PBEsol on HSE06 geometries predicts that the F$_{i}$-F$_{i}$ associate in alpha-quartz silica (charge -1, spin 1/2, about C1 symmetry, nucleus: Si with 4 O at 1.60 to 1.63 Å, 3.44 Å from the atom with the most spin) (remark: this charge is never the stable one; HSE06, which gave the structure, may spread the hole too far; the isotropic part lacks core polarization) has an isotropic ²⁹Si hyperfine coupling a of 14.4 MHz and an axial ²⁹Si hyperfine coupling b (A∥ = a + 2b) of -0.51 MHz. r²SCAN with spin–orbit coupling + Boltzmann transport with a constant relaxation time predicts that filled skutterudite SnCo$_4$Sb$_{12}$ (r2SCAN structure) (remark: the same calculation in r2SCAN missed its lab check on Hall coefficients for a constant mean free path) has an ordinary weak-field Hall coefficient at 295 K (negative if electron-like) of -3.21 ×10⁻¹⁰ m³/C. r²SCAN gives an O atom (bonded to 1 In and 2 Ga at 1.86 to 2.16 Å) in amorphous indium-gallium oxide (1:5 In:Ga) (defect-free, quenched sample 2) (remark: such values missed their lab check; a learned potential made the glass) a quadrupole coupling C_Q of ¹⁷O of 5.67 MHz and a field-gradient asymmetry η of 0.63. PBEsol ΔSCF on r²SCAN+rVV10 geometries gives a C atom (in C10H24MoN3; bonded to 3 H and C; 3.7 Å above the adsorbate-free surface's top heavy atom; one of 3 alike) of the adsorbed product of the step O-H* + Mo(NtBu)2(NMe2)2 → O-Mo(NtBu)2(NMe2)* + HNMe2 on monoclinic HfO$_2$($\bar{1}$11) hydroxylated to 2.3 bridged and 2.3 terminal OH groups/nm² (coverage 0.76 per nm²) (remark: not checked against measurements; the product may have lower forms) a core-level C 1s binding-energy shift (relative to C bonded to 3 H and C in gaseous Mo(NtBu)2(NMe2)2) of 0.24 eV. HSE06//r²SCAN+rVV10 gives the reaction OH(surface) + 1/2 F2(g) → F(surface) + 1/2 O2(g) + 1/2 H2(g) on F-substituted GaN(0001) (1.0 OH replaced per nm², top Ga initially 75% OH-capped and 25% H$_2$O-capped) (1.05 nm² cell) (remark: not checked against measurements; the polar slab has an unscreened field; the starting surface has a lower form) a mean reaction energy (from zero up to this coverage) of -0.70 eV. transition-state theory on HSE06-D3(BJ)//r²SCAN+rVV10 gives the reaction H2(g) + Cl* → H* + HCl(g) (exchange with a surface group; the two bonds swap partners) at a surface C atom at a step's edge on otherwise H-covered 4H-SiC(0001) with bilayer steps (a neighbouring C bears H, 2.62 nm² cell) (remark: not checked against measurements; other bonds change too) a log10 of the rate of crossing the barrier in s⁻¹ (from the gas at 1 Torr, per free site, 1100 °C) of -4.9, a log10 of the rate of crossing the barrier in s⁻¹ (from the gas at 1 Torr, per free site, 1350 °C) of -3.3 and a log10 of the rate of crossing the barrier in s⁻¹ (from the gas at 1 Torr, per free site, 1600 °C) of -2.1. HSE06 (partly with r²SCAN force constants) + T-matrix and Boltzmann transport predicts that a Ce$_{C}$ center in diamond (carbon) (neutral, 1e20 defects/cm³) (remark: the same calculation in r2SCAN missed its lab check; from a small supercell, whose images affect the defect strongly) has a mean phonon-defect scattering rate from the force-constant change alone (4 THz) of 2.5 ns⁻¹, a mean phonon-defect scattering rate from the force-constant change alone (6 THz) of 19 ns⁻¹, a mean phonon-defect scattering rate from the force-constant change alone (8 THz) of 140 ns⁻¹, a mean phonon-defect scattering rate from the force-constant change alone (12 THz) of 300 ns⁻¹, a mean phonon-defect scattering rate from the force-constant change alone (16 THz) of 170 ns⁻¹ and a mean phonon-defect scattering rate from the force-constant change alone (24 THz) of 140 ns⁻¹. r²SCAN gives the Zn$_{Ga}$-Mg$_{Zn}$ associate in IGZO (P2/m) (Ga and Zn ordered in rows, charge -1, atom: O with 1 Ga at 1.85 Å, 1 Mg at 1.94 Å and 2 Zn at 1.95 to 2.34 Å, 1.9 Å from the defect) a Bader charge of O (ground state) of -1.38 e and a change in the Bader charge of O (from the perfect crystal) of -0.08 e. HSE06+rVV10 on r²SCAN+rVV10 geometries gives a single Sr atom on free-standing graphene with a 3-atom vacancy cluster (trivacancy) (remark: the same calculation in r2SCAN+rVV10 missed its lab check) a binding energy (at its deepest site, against the free atom, positive if bound) of 4.57 eV and an energy relative to an adatom on the pristine sheet (at its deepest site) of -3.55 eV. ωB97M-V/SMD//B3LYP-D4 with no outer waters and a literature proton hydration energy gives the acid dissociation [NiF$_2$(H$_2$O)$_4$] ⇌ [NiF$_2$(OH)(H$_2$O)$_3$]⁻ + H⁺ in water (remark: this method missed its lab check; the method's mean absolute error on like measurements is 4.1 log units) a pKa at 25 °C of 14.1 and a standard Gibbs energy of reaction at 25 °C of 80.7 kJ/mol. r²SCAN+rVV10 predicts that the reaction Cu* + 2 Cl* + 2 Hdmae(g) → Cu vacancy + Cu(dmae)2(g) + 2 HCl(g) (dmae = 2-dimethylaminoethoxide) at a top Cu atom (originally bonded to 4 Cl) on CuCl2(001) (1.67 nm² cell) (remark: this method missed its lab check on which materials etch; a lower magnetic state may exist) has an overall reaction energy per atom removed of 3.44 eV. LAK + Boltzmann transport with a constant relaxation time gives zirconium monobromide (R$\bar{3}$m) (r2SCAN structure) (remark: the same calculation in r2SCAN missed its lab check on Hall coefficients for a constant mean free path; without dispersion, so weakly bound layers or chains may lie too far apart; its Fermi surface is small, so slight doping could change this greatly; it has a gap, or nearly one, in some functional, so may be no metal; the mean Hall coefficient's sign depends on the scattering that is assumed; so anisotropic that a polycrystal's value can lie far from the mean; numerically unsure, as it hardly conducts in one direction) an ordinary weak-field Hall coefficient at 295 K (negative if electron-like) (field along a) of 14.6 ×10⁻¹⁰ m³/C, an ordinary weak-field Hall coefficient at 295 K (negative if electron-like) (field along c) of 518 ×10⁻¹⁰ m³/C and an ordinary weak-field Hall coefficient at 295 K (negative if electron-like) (averaged over directions) of 182 ×10⁻¹⁰ m³/C.